Simulation summary

We ran GGA-PBEsol on Cu4AgCo2Ru in R-3m and found that its net magnetic moment is 0.53 μB per atom. We ran HSE on Mn2GeIn in P4/mmm and found that its net magnetic moment is 1.60 μB per atom. We ran r²SCAN on AlMn in Pm-3m (+1% (110) biaxial strain, out-of-plane dimension fixed) and found that its net magnetic moment is 1.62 μB per atom. We ran OFR2 on Ce2CN2O2 in P-3m1 (same cell size and shape as Sm2CN2O2) and found that its net magnetic moment is 0.29 μB per atom. When Ni9Y2Mg in R3m (+1.5% (10-10) biaxial strain, out-of-plane dimension fixed) is calculated with r²SCAN, the net magnetic moment is 0.24 μB per atom. We ran DFT-LDA on CuFe3 in Pm-3m and found that its net magnetic moment is 1.33 μB per atom. We ran HSE12s on Pu2SOBr2 in P-4m2 and found that its net magnetic moment is 1.67 μB per atom. When BaRuGeO6 in P312 is calculated with TASK, the net magnetic moment is 0.22 μB per atom.